First-principles data

Calculations on triclinic C8H16BaN4O9S2 (P-1) with r2SCAN+rVV10 yield a nearest-neighbour O–H distance of 0.97 Å, a nearest-neighbour N–H distance of 1.03 Å, a nearest-neighbour C–H distance of 1.08 Å, a nearest-neighbour C–O distance of 1.26 Å, a nearest-neighbour C–N distance of 1.35 Å and a nearest-neighbour C–S distance of 1.67 Å.

Calculations on monoclinic MgCo3(P2O7)2 (P21/c) with r2SCAN+U yield a nearest-neighbour P–O distance of 1.50 Å, a nearest-neighbour Co–O distance of 2.02 Å and a nearest-neighbour Mg–O distance of 2.17 Å.

Calculations on Na2TlCrCl8 (P2/m) with r2SCAN+U+rVV10 yield a nearest-neighbour Cr–Cl distance of 2.32 Å, a nearest-neighbour Tl–Cl distance of 2.49 Å and a nearest-neighbour Na–Cl distance of 2.66 Å.

Calculations on orthorhombic Ga2Mo3O12 (Pbcn) with r2SCAN meta-GGA yield a nearest-neighbour Mo–O distance of 1.76 Å and a nearest-neighbour Ga–O distance of 1.93 Å.